[r2SCAN meta-GGA] a-InZnO (In:Zn = 2:1), O atom (bonded to 2 In and 1 Zn; 3.32 Å from the defect) at an O vacancy holding one H (charge -1; as H on metal; the missing O was bonded to 3 In; nearest metals In at 2.0 Å, In at 2.0 Å, In at 2.2 Å, In at 3.3 Å and In at 3.8 Å) (remark: not checked against measurements; a learned potential made the glass; the structure isn't a minimum in HSE06; it may ionize in a larger cell; metals trap two of the electrons, and in HSE06 such forms are almost never as stable as charge +1; includes a lasting rearrangement of the glass; without the cell's charged background, about 0.2 eV higher per unit of positive charge; with the core hole its sign may differ): initial-state O 1s core-level binding energy shift relative to the O average in the defect-free film = -0.63 eV, initial-state contribution to the O 1s binding energy shift, referenced to the same atom with no defect present = -0.18 eV
[r2SCAN+rVV10] Ti(OiPr)4 adsorbed on β-Si3N4(0001) with 6.0 OH and 6.0 NH per nm², not dissociated, surface concentration 0.67E14 cm-2 (remark: the surface is metastable, as it has a lower form): total Bader charge summed over the adsorbate atoms, net of nuclear charge = 0.08 e, E_vac(after adsorption) − E_vac(before adsorption) = -1.58 eV
[harmonic transition-state theory on r2SCAN+rVV10//rev-vdW-DF2] reaction Rh(cod)(Cp)* → Rh(cod)* + (Cp)* on Rh(111) precovered with 3.8 NH per nm², 1.57 nm² cell, cod: 1,5-cyclooctadiene (remark: the same calculation in rev-vdW-DF2 missed its lab check on clean surfaces' barriers; any barrier to entering the layer is left out; only an estimate, as no saddle converged; the slab's lower magnetic state isn't used; may be too fast, as any rise to the separated fragments isn't counted): log10 of the reactive uptake coefficient at 300 °C, excluding site blocking by the layer = -0.7
[optB88-vdW//rev-vdW-DF2] CHCHCHCHCH on a NiSi(010) surface terminated by both Ni and Si atoms (indexed with b < a < c) (remark: the same calculation in rev-vdW-DF2 missed its lab check; the surface itself rearranges): E_f (vs. CH4(g), H2(g)) = 4.55 eV
[PBEsol ΔSCF on r2SCAN+rVV10 geometries] pristine RuAl(110), surface Ru atom (bonded to 6 Al and 4 Ru, and to Si and Cl of the adsorbate; 0.2 Å above the adsorbate-free surface's top heavy atom) beside reacted SiHCl3 (split into Cl2Si (on Ru), H (on Ru) and Cl (on Al and Ru)), θ = 1.00 nm⁻² (remark: its lab check passed, but had no case like this; other products may be lower): Ru 3d5/2 CLS relative to the substrate component = 0.28 eV
[ωB97M-V//ωB97X-D3(BJ)] gaseous GeF(OH), name: fluoro(hydroxo)germanium (remark: not checked against measurements): vertical ionization energy = 11.15 eV, adiabatic IE = 10.59 eV, EA (vertical) = 0.12 eV, adiabatic electron affinity Eea = 0.35 eV, E(neutral) − E(anion) at the anion's equilibrium geometry = 0.51 eV
[CCSD(T)//ωB97X-D3(BJ)] gas-phase dissociative ionization e⁻ + pyrrole → C4H4N⁺ (SMILES C1=C[N]C=C1) + H + 2 e⁻ (remark: a ground state's spin is unsure): reaction threshold energy from thermochemistry at 0 K = 13.09 eV
[ωB97X-D3(BJ)] gaseous IrO2(OH)⁻, doublet, anion of: hydroxodioxoiridium: shortest distance from the central iridium atom to a ligand oxygen atom = 1.732 Å, longest Ir–O distance from the central atom to a ligand = 1.926 Å, smallest angle between two Ir–O bonds at the same Ir atom = 117 °, ∠(O–Ir–O)_max = 126 °
[DFT-LDA] 4-layer stack of H-MoTe2 in AbA BaB AcA CaC stacking, stacking sequence read from the bottom up, capital letters denote anions (remark: not checked against measurements): E_VBM − E_vac (top side) = -5.002 eV, CBM energy referenced to the top-surface vacuum level = -4.265 eV
[rev-vdW-DF2//r2SCAN+rVV10] a-SiO2 with an OH site density of 4.1 sites/nm², reaction O-H* + MoO2Cl2 → O-MoO2Cl* + HCl at a full inhibitor layer of (3-aminopropyl)triethoxysilane (bound by APTES + H* → SiC7H18NO2* + C2H6O; 1.4 per nm²), surface cell area 1.45 nm² (remark: not checked against measurements; one patch of a glass that a learned potential made; the slab has a lower form): adsorbed-product state energy with respect to the isolated reactants = 0.20 eV
[ωB97X-D3(BJ)] gaseous B2Cl4⁻, doublet, anion of: diboron tetrachloride: ZPE = 0.342 eV, harmonic wavenumber of the lowest-frequency vibration = 62 1/cm, largest harmonic wavenumber = 1260 1/cm
[scalar-relativistic CCSD(T)] an isolated pair of neutral Ti and V atoms, lowest electronic state found, relative to the separate atoms (remark: not checked against measurements): energy relative to the separated atoms at R = 1.2 Å = 19.32 eV, energy relative to the separated atoms at R = 1.3 Å = 10.22 eV, energy relative to the separated atoms at R = 1.4 Å = 4.364 eV
[r2SCAN+rVV10] 4-atom Rh cluster on TiN(111) terminated by a complete O layer at the positions of the next N layer (remark: an idealized termination; this method missed its lab check; reactions weren't searched for, so a lower one may exist): energy of the configuration with broken surface bonds relative to the lowest-energy intact one = -0.29 eV
[HSE06 hybrid DFT] monoclinic hafnium zirconium oxide HfZrO4 [Pc], Cu_{Hf} center, N↑ − N↓ equivalent to 3 μB at q = +2 and 4 μB at q = +1, higher-lying local minimum at q = +1 (remark: the same atoms are lower as another defect; one charge is never the lowest (negative U); such values missed their lab check): reorganization energy in charge state +2, from the optimized geometry of charge state +1 = 1.16 eV, S (q = +2, from the q = +1 geometry) = 33, ħΩ (charge +2, +2/+1 configuration coordinate) = 30 meV, reorganization energy in charge state +1, from the optimized geometry of charge state +2 = 1.20 eV, S (q = +1, from the q = +2 geometry) = 38, ħΩ (charge +1, +2/+1 configuration coordinate) = 27 meV
[HSE06 on r2SCAN geometries] InGaZnO4 (amorphous, low density, 5.53 g/cm³), O atom (bonded to 3 In and 1 Zn; 2.92 Å from the defect) at interstitial H (charge -1; as H on metal; nearest metals In at 1.8 Å, In at 2.1 Å, Zn at 2.9 Å, In at 3.4 Å and In at 3.5 Å) (remark: such values missed their lab check; a learned potential made the glass; usually not the lowest form at this charge): ¹⁷O quadrupolar coupling constant C_Q = 1.18 MHz
[r2SCAN+rVV10] nonpolar orthorhombic Pbcn HfO2 co-doped with 12.5% La on the cation sublattice and 6.25% F on the anion sublattice, 0 GPa, Hf28La4O60F4 quasirandom supercell, single configuration: average Bader charge per La atom = 2.19 e, average Bader charge per Hf atom = 2.73 e, average Bader charge per O atom = -1.37 e, average Bader charge per F atom = -0.81 e
[HSE06+rVV10 on r2SCAN+rVV10 geometries] one W atom on free-standing pristine monolayer 1H-WSe2, at 2% biaxial tension (remark: the same calculation in r2SCAN+rVV10 missed its lab check; the top is a crossing of two electronic states): transition-state energy for penetration relative to the free atom = -1.01 eV
[PBE0-D3(BJ)//ωB97X-D3(BJ)] the gas-phase dissociative electron attachment e⁻ + TiCl2(NEtMe) → TiCl(NEtMe) + Cl⁻ (remark: not checked against measurements): reaction threshold energy from thermochemistry at 0 K = 1.29 eV
[r2SCAN-D4/SMD//B3LYP-D4 with no outer waters] aqueous conversion of [Cu(NH3)4(H2O)2]²⁺ (octahedral, doublet) to [Cu(NH3)4(H2O)]²⁺ (square pyramidal, doublet), water in the balanced reaction taken as liquid (remark: not checked against measurements): ΔG⦵ at 25 °C = -6.9 kJ/mol
[ωB97M-V/C-PCM//B3LYP-D4] aqueous cleavage of the Si-O bond of Si(CH2NH2)(OH)2-OSiH3 (a cluster model of a low-k film or a silane's monolayer) by HF with H3O⁺, extra explicit H2O: 3, etchant: 1 mol/L, preassociated, mechanism: associative (remark: this method missed its lab check): complexation free energy at 25 °C (reactant complex minus separated reactants) = -92.3 kJ/mol, Gibbs free energy change at 25 °C from the separated reactants to transition state 1 (Si-F bond-forming step) = -66.1 kJ/mol, G(first intermediate, adduct) − G(separated reactants) at 25 °C = -89.7 kJ/mol, Gibbs free energy of the second intermediate (adduct) relative to the separated reactants at 25 °C = -86.2 kJ/mol, ΔG(TS3, Si–O cleavage) vs. separated reactants at 25 °C = -88.2 kJ/mol, relative Gibbs energy of the post-reaction complex (25 °C, separated reactants as zero) = -109.6 kJ/mol
[ωB97M-V//ωB97X-D3(BJ)] the gas-phase dissociative electron attachment e⁻ + OsO2F2 → OsOF2⁻ + O (remark: not checked against measurements): reaction threshold energy from thermochemistry at 0 K = 2.12 eV
[r2SCAN meta-GGA] H_i in a-Ga-Zn-O (Ga:Zn = 1:5), mean over sites, Fermi level at the conduction band minimum, against ½H2 (remark: a learned potential made the glass; not checked against measurements; some of its traps are shallow in r2SCAN, and may ionise in a larger cell): charged-state formation energy (q = -1) = 0.63 eV
[HSE06 hybrid DFT] cubic Y2O3 [Ia-3], Ti migration by the vacancy mechanism, path: the lowest for long-range travel, on Y's site, paired with a vacancy of Y, charge -2 (remark: a rival form or path lies close; not checked against measurements): minimum eigenvalue of ΔPij = Pij(saddle) − ⟨Pij(ground state)⟩, averaged over orientations, P being the elastic dipole tensor (positive for expansion) = -5.6 eV, middle eigenvalue of ΔP = P_saddle − ⟨P_ground state⟩, with ⟨ ⟩ the average over orientations (positive for lattice expansion) = 4.0 eV, largest principal value of the saddle-point elastic dipole tensor relative to the orientationally averaged ground-state dipole tensor (positive for lattice expansion) = 16.3 eV
[ωB97M-V//PBE0-D3(BJ)] the gas-phase reaction [Sn(OtBu)2]2 → 2 Sn(OtBu)2 (remark: not checked against measurements): 298 K dissociation enthalpy = 176.7 kJ/mol, Gibbs free energy of reaction at 298 K and 1 bar = 111 kJ/mol, Gibbs free energy of reaction at 500 K and 1 bar = 65 kJ/mol, Gibbs free energy of reaction at 700 K and 1 bar = 19 kJ/mol